| crystal | space group | theory | remark | net moment [μB/atom] |
|---|---|---|---|---|
| SrVO₃F | Pnma | r2SCAN+rVV10 | - | 0.0 |
| Mg9Tc(CN2)10 | P-3m1 | r2SCAN | the magnetic order is undecided | 0.0 |
| Ni₂FeF₇ | P2₁/c | r2SCAN+U | - | 0.0 |
| Li₂Fe₃Al₃Zr₂Ti₂O₁₈ | P321 | r2SCAN | - | 0.0 |
| V₁₆Fe₃₂Al₁₅Si | Im3̄m | r2SCAN | - | 0.0 |
| NiTi₇N₈ | Fm3̄m | r2SCAN | the magnetic order is undecided | 0.2 |
| HgTaF₆ | P1̄ | rev-vdW-DF2 | - | 0.0 |
| Ti2GaGe2 | P4/mbm | r2SCAN | the magnetic order is undecided | 0.2 |
| strontium hydride (SrH₂) | P4/nmm | r2SCAN | - | 0.0 |
| Ru₂VO₇ | P2/c | r2SCAN+rVV10 | - | 0.0 |
| VN2O7 | P1 | r2SCAN+U+rVV10 | - | 0.0 |
| Y₂ScNi₂Bi₅ | I4̄m2 | r2SCAN+rVV10 | - | 0.0 |